Computed values

formula  symmetry  system  theory  result
YMoN2 (yttrium molybdenum nitride)  Pnma  (111) slab  r²SCAN  surface energy 2.10 J/m²
Y18AgCu5Si6S42  R3  (11-20) slab  r²SCAN  surface energy 0.68 J/m²
AuSiP  R3m  -  r²SCAN+rVV10  density 7.07 g/cm³; energy above competing phases -92 meV/atom; cohesive energy 4.27 eV/atom
Zr9Re4B  P63/mmc  -  r²SCAN  shear modulus 56 GPa; Young's modulus 151 GPa
dolomite-type SrSn(BO3)2  -  Cu interstitial  r²SCAN, against HSE06's band edges  defect's donor level, below the conduction-band bottom 1.78 eV; defect's acceptor level, above the valence-band top 3.99 eV; defect's deepest level, from the nearer band edge 1.78 eV
intermetallic Ti2Ga  P6_3/mmc  (0001) slab  r²SCAN  surface energy 2.06 J/m²
LiSi2N3  Cmc2_1  -  derived from HSE06, and from the study of doping limits (r²SCAN+rVV10, against HSE06's band edges)  span between the two doping limits 4.02 eV
HgIn4Te3 (mercury indium telluride)  P2/c  -  r²SCAN+rVV10  volume 29.2 Å³ per atom
Pr2Ti2O7 (praseodymium titanium oxide)  Fd-3m  -  HSE06  density 5.87 g/cm³; energy above competing phases 55 meV/atom
Pd4Au3Ga  I4/mmm  -  r²SCAN  volume 15.8 Å³ per atom
ZrRuSi (zirconium ruthenium silicide)  P-62m  (0001) slab  the study of adsorption in HSE06 (starting from r²SCAN's structures)  adsorption energy of H by HSE06 -1.186 eV
Cu2BeSnTe4 (copper beryllium tin telluride)  I-42m  (001) slab  r²SCAN  surface energy 0.38 J/m²